Simulation summary

formula	system	method	remark	result
O vacancy in the near-interface region of SiO2 on polar-face 4H-SiC	0.7 Å into the amorphous SiO2 from interface 2, the C face, (000-1), of 4H-SiC against SiO2	TASK	one site in one model; one charge is only metastable; the defect moves or rebonds away from this site; the same calculation in HSE06 missed its lab check	defect level (0/-2) above EV of 4H-SiC 3.09 eV
gaseous Mo(cyclo[NSiH2NHSiH2])(N(CH3)2)3	-	r²SCAN-D4//ωB97X-D3(BJ)	-	ΔEST (triplet minus singlet) 23.5 kJ/mol
amorphous GaZnO_x (Ga/Zn = 5/1)	Ga atom (with a share of the trapped electrons; neighbours O at 1.87, 1.98 and 2.02 Å; nearest metal Ga at 2.55 Å; 1.49 Å from the defect) at an O vacancy (charge 0; the missing O was bonded to 3 Ga; nearest metals Ga at 1.5 Å, Ga at 1.7 Å, Ga at 2.9 Å, Ga at 3.0 Å and Zn at 3.5 Å)	HSE06 on r²SCAN geometries	such values missed their lab check; a learned potential made the glass	C_Q(⁷¹Ga) -25.4 MHz; η (EFG) 0.64
bare bixbyite-type Sc2O3(111)	reaction Sc(Me2amd)3* + 3 H* (on O) → Sc vacancy holding 3 H + Sc(Me2amd)3(g) (Me2amd = N,N'-dimethylacetamidinate) at a top Sc atom (originally bonded to 5 O), 1.67 nm² cell	ωB97M-V//r²SCAN+rVV10	not checked against measurements; a state may be metastable	energy to desorb the etch product 3.52 eV
baddeleyite-type HfO2	vacancy–Ba defect pair (VO–BaHf), on the O site with 3 Hf neighbours at a mean 2.08 Å, net spin 0 μB at charge +2 and 1 μB at charge +1	HISS	one charge is never the lowest (negative U); one vibration describes it poorly; the carrier changes its orbital on the way; the host also self-traps holes; such barriers missed their lab check, and real ones can be far lower	classical hole-capture energy barrier from the crossing of the configuration-coordinate curves, initial charge +1 0.50 eV
amorphous In-Ga-Zn oxide (In:Ga:Zn = 1:1:4)	O atom (bonded to 1 In and 3 Zn; 3.39 Å from the defect) at an O vacancy with one H 3.4 Å away (charge -1; as H on metal; the missing O was bonded to 1 Ga and 2 Zn; the metals nearest to the vacant site are Zn at 1.6 Å, Zn at 1.7 Å, Zn at 2.1 Å, Zn at 2.2 Å and Zn at 3.3 Å)	HSE06 on r²SCAN geometries	such values missed their lab check; a learned potential made the glass; it may ionize in a larger cell; metals trap two of the electrons, and in HSE06 such forms are almost never as stable as charge +1; includes a lasting rearrangement of the glass	¹⁷O quadrupole coupling C_Q (eQV_zz/h) -3.26 MHz
HfS2 (P-3m1) with As on 1.04% of the S sites (3.1×10²⁰ cm⁻³)	bulk layered crystal, periodic array of neutral dopants, at the undoped r2SCAN+rVV10 lattice, no spin-orbit coupling	r²SCAN on r²SCAN+rVV10 geometries	not checked against measurements; the valence band edge is ill-defined	calculated mean energy of the second-lowest minority-spin As p level in the gap (above the valence band edge) 0.64 eV; calculated bottom of the second-lowest minority-spin As p level in the gap (above the valence band edge) 0.61 eV; calculated top of the second-lowest minority-spin As p level in the gap (above the valence band edge) 0.67 eV; filling of the second-lowest minority-spin As p level in the gap 0.0 %; share on As of the second-lowest minority-spin As p level in the gap 33 %
(10-10) surface of β-Si3N4 terminated by NH2 (4.5 nm⁻²) and NH (4.5 nm⁻²)	etch step (*N)2Si(OH)2 + H2O(g) + H2O(g) → (*N)Si(OH)3 + *NH + H2O(g) (H2O breaking the Si-N back bond, with a second H2O as the proton's relay; once the site has reacted with 1 H2O), 1.32 nm² cell	r²SCAN+rVV10	-	length of the new silicon–oxygen bond in the reaction product 1.64 Å; length of the new nitrogen–hydrogen bond in the reaction product 1.01 Å